Hf<sub>2</sub>TaS<sub>4</sub>Se<sub>2</sub> (C2/m), two-dimensional (2D) nanosheet, 4-layer stack by HSE06+D3(BJ) -> vacuum work function 5.17 eV
(110)-oriented Sr<sub>2</sub>MgAg surface (P4/mmm), 5.5 Å thick layer by HSE03+SOC -> vacuum work function 2.45 eV
Sr<sub>2</sub>MgAu, (110) surface slab, roughly 8 angstroms thick, using the ordered phase's crystallographic axes, outermost gold atoms replaced by silver by LDA -> vacuum work function 2.85 eV
(11-20)-oriented TiV<sub>2</sub>C<sub>2</sub> surface (R-3m), 8.8 Å thick layer by r²SCAN -> vacuum work function 3.49 eV
Zr2VTe6, neutral Te vacancy (next to 3 Zr) in a sheet, 27-atom cell by PBEsol (remark: doubtful) -> vacuum work function 4.72 eV
Ti5AuIn4 (P4/mmm), (110) surface, 8.3 Å film by PBEsol -> vacuum work function 4.14 eV
(100)-oriented K<sub>2</sub>NiCl<sub>4</sub> surface (I4/mmm), 11.8 Å thick layer by PBEsol (remark: doubtful) -> vacuum work function 4.90 eV
(100)-oriented SrCuMnGe<sub>2</sub> surface (I-4m2), 6.3 Å thick layer by r²SCAN -> vacuum work function 3.61 eV